- w-aluminium nitride, C(N)-S(N) associate, charge +1, spin 1/2, about Cs symmetry, nucleus: Al with 3 N at 1.88 to 1.90 Å and 1 C at 1.94 Å, 1.94 Å from the atom with the most spin, mean of 2 alike: r2SCAN on HSE06 geometries (remark: the isotropic part lacks core polarization) isotropic component of the aluminum-27 hyperfine interaction -29.3 MHz, ²⁷Al anisotropic hyperfine constant b (A∥ = a + 2b) 0.42 MHz
- corundum (aluminium oxide), Co(Al), charge -2, spin 1, about C3 symmetry, nucleus: Al with 6 O at 1.80 to 2.08 Å, 2.72 Å from the atom with the most spin, mean of 3 alike: r2SCAN on HSE06 geometries (remark: the isotropic part lacks core polarization) isotropic component of the aluminum-27 hyperfine interaction -1.14 MHz, ²⁷Al anisotropic hyperfine constant b (A∥ = a + 2b) 0.92 MHz